| Compound | Space group | Theory | Result |
|---|---|---|---|
| Ca₄Ni₃Ga | Pmm2 | r2SCAN meta-GGA | N(E_F) 0.60 per eV per atom |
| TlIn₃Br₄ | Cmmm | r2SCAN+rVV10 | conduction-band effective mass 0.30 mₑ |
| La3Ni2Zn | P21/c | r2SCAN meta-GGA | mean Bader charge on lanthanum atoms 1.00 e; mean Bader charge on nickel atoms -1.30 e; mean Bader charge on zinc atoms -0.40 e |
| Cr₃Nb₆O₁₁ | P-3m1 | HSE06 hybrid DFT | theoretical E_gap 0.00 eV |